Computed values

gamma-magnesium hydride (Pbcn) ([010] axis strained uniaxially by +0.8%) was studied in TM, where its me* equals 0.56 m_e.
Within BEEF-vdW, Al2 Mg2 S3 Te2 (P-3m1) is found to have a me* of 0.37 m_e.
Within r2SCAN+rVV10, B1 Be2 H1 O3 (R-3c) is found to have a me* of 1.28 m_e.
Within WC, Ba1 Cu1 In1 S3 (Cmcm) is found to have a me* of 0.18 m_e.
ordered ZnS0.5Se0.5 (R3m) (pressurized to 3 GPa) was studied in GGA-PBEsol, where its me* equals 0.14 m_e.
Within r²SCAN, Sr2CuGaO3S (P4/nmm) (+3.6% shear strain between [001] and [110]) is found to have a me* of 0.30 m_e.
C7H8O2Te (P-1) (pressurized to 4 GPa) was studied in HSE06+D3(BJ), where its me* equals 1.42 m_e.
Within rMS-RPBEl, alpha-cristobalite silica (under +4.5% shear between [001] and [110]) is found to have a me* of 0.56 m_e. In the lab, SiO2 (amorphous) shows an electron mass of 0.5 m_e (film, tunnelling effective mass, thermally grown thin oxide, Fowler-Nordheim tunnelling).
Within mTASK, Bi2 O6 U1 (P-3m1) ((0001) biaxial strain, ε = +3%) is found to have a me* of 3.67 m_e.
Within GGA-PBEsol, In2AlPAs2 (P3m1) (at 6 GPa) is found to have a me* of 0.07 m_e.
Within HSE, Al3 As1 In2 P4 (R3m) is found to have a me* of 0.34 m_e.
Ag1 Lu1 O2 (P63/mmc) was studied in GGA-PBEsol, where its me* equals 0.50 m_e.